Computed values

Q: What does TASK on r2SCAN geometries give for rutile GeO$_2$ (P42/mnm) doped with Mo on 4.17% of the Ge sites (1.5×10²¹ cm⁻³) (periodic array of neutral dopants, at the undoped r2SCAN lattice, no spin-orbit coupling) (remark: not checked against measurements)?
A: The theoretical centre of the lowest majority-spin Mo d defect level in the gap relative to the valence-band edge is 1.23 eV, the theoretical bottom of the lowest majority-spin Mo d level in the gap (above the valence band edge) is 1.22 eV, the theoretical top of the lowest majority-spin Mo d-derived in-gap level above the valence band maximum is 1.23 eV, the fractional occupation of the lowest majority-channel Mo d level in the gap is 100 % and the share on Mo of the lowest majority-spin Mo d level in the gap is 80 %.